Computed values

According to r²SCAN, Si3Ge (P-4m2) with Al on 6.25% of the Ge sites (7.5×10²⁰ cm⁻³) (ordered alloy, periodic array of neutral dopants, at the undoped r2SCAN lattice, no spin-orbit coupling) (remark: not checked against measurements) has an E<sub>F</sub> depth below E<sub>V</sub> (undoped host in the RBA, same hole density p) of 0.285 eV and a rigid-band density of states at the Fermi level of the undoped host at the same hole concentration of 4.4e+21 per eV per cm³. At the HSE06 (relaxed in HSE06) level, F_i defect in amorphous In-Ga oxide, cation ratio In:Ga = 1:1 (Fermi level at the conduction band minimum, against ½F2) (remark: a learned potential made the glass; not checked against measurements) shows a SD of E<sub>form</sub> over sites (charge state -1) of 0.15 eV. According to RPBE on rescaled PBEsol geometries, an isolated 0.8 nm thick (110) slab of CoAl (Pm-3m) (4 atomic layers, with 8.9 Cl atoms/nm² adsorbed in an ordered layer on the top face, 300 K, current along [1-10]) (remark: not checked against measurements; the adsorbed atoms are so close that they probably repel and overlap) has a ballistic Landauer conductance per width of 3.76 G₀/nm, a conductance per unit cross-section in the ballistic limit of 0.359 ×10¹⁵ S/m², a ballistic G/A as a fraction of the bulk value of 0.857, a σ/σ<sub>bulk</sub> in the constant relaxation time approximation with τ = τ<sub>bulk</sub> of 0.335 and a ballistic conductance relative to the clean film along the same crystal direction of 0.653. According to DLPNO-CCSD(T)/CBS//B3LYP-D4 plus ωB97M-V/SMD solvation, the wet-etch reaction in which HCl in water breaks the Si-Si bond of silicon modeled as a Si(SiH<sub>3</sub>)<sub>2</sub>(OH)-SiH<sub>3</sub> cluster (3 further explicit waters, etchant at 1 mol/L, its parts already together, direct path with no adduct) (remark: this method missed its lab check) has a free energy of the pre-reaction complex with respect to the isolated reactants at 25 °C of 12.8 kJ mol⁻¹, a Gibbs energy of activation Δ‡G at 25 °C referenced to the separated reactants (Si–Cl bond making, Si–Si bond breaking, 2 hydrogen transfers) of 128.6 kJ mol⁻¹ and a ΔG of the product complex vs. separated reactants (25 °C) of -56.4 kJ mol⁻¹. At the r²SCAN+rVV10 level, the reaction Si-Si + NH3 → Si-NH2 + H-Si of one molecule with one Si-Si bond in SiOₓ (amorphous, x = 1.5, cell formula Si<sub>44</sub>O<sub>66</sub>) (at one 2.36 Å bond picked for a low product, with the attacked Si bonded to 2 O and 2 Si, and the leaving Si to 2 O and 2 Si at angles of 97°, 115° and 117° to the bond, with the molecule beside it, before it reacts) (remark: the glass is a bond-switching model) shows an internuclear distance r(Si–Si), attacked atom to leaving atom of 2.47 Å, a r(Si_attacked–N_molecule) of 2.10 Å, a d(N_molecule–H_transferred) of 1.02 Å and a r(leaving Si···transferred H) of 5.04 Å. According to r²SCAN on r²SCAN+rVV10 geometries, an N atom (in C6H19N2Si, which has no bond to the surface; bonded to H, 2 C and Si) of reacted SiMe2(NMe2)2 (turned into C6H19N2Si (with H from the slab, with no bond to the surface)) on Ru(0001)-(1×1)-H with H in all fcc hollows (coverage 0.99 per nm²) (remark: other products may be lower; the hole is probably overscreened in this small cell; a charge-transfer final state, so the main line may lie higher) has a N Bader charge (core-hole state, incl. hole charge) of -1.34 e and an adsorbate's uptake of Bader electrons in response to core ionisation (overstates the charge transfer) of 0.50. At the ωB97M-V/C-PCM//B3LYP-D4 level, the aqueous-phase hydrolysis of the Si-O linkage by H<sub>3</sub>O⁺ in the Si(OH)F<sub>2</sub>-OSiH<sub>3</sub> cluster representing SiO<sub>2</sub> (3 further explicit waters, etchant at 1 mol/L, associative path) (remark: this method missed its lab check; probably too high, as the hydronium must stay beside the bond) shows a Δ‡G at 25 °C (greatest increase from the reactants or any preceding local minimum) of 83.0 kJ mol⁻¹ and a log10(k<sub>Eyring</sub>/s⁻¹) per bond at 25 °C with 1 mol/L etchant of -1.8. According to rev-vdW-DF2 with HSE06 band edges, Si on Nb's site in B-Nb2O5 (C2/c) (with the pure elements as reservoirs) (remark: not checked against measurements) has an E<sub>form</sub> (E<sub>F</sub> at midgap) of 2.73 eV and a preferred defect charge q with the electron chemical potential at mid-gap of -1 e.